DFT results

According to r2SCAN, against HSE06's band edges, a nickel-on-copper substitution in CuMgBeAlS4 (#82) has a defect donor level below the conduction band edge of 2.39 eV, a depth ΔE of the deepest defect level from the closer of E_c and E_v of 1.11 eV, an acceptor ionization energy of 2.84 eV, a defect capture barrier E_b (classical) of 3.95 eV and an acceptor PL peak energy of 2.11 eV.
At the r2SCAN, against HSE06's band edges level, a fluorine-on-oxygen substitution in alpha-LaB3O6 shows a defect donor level below the conduction band edge of 2.92 eV, a F defect level depth (deepest level) of 2.92 eV and an acceptor ionization energy of 4.47 eV.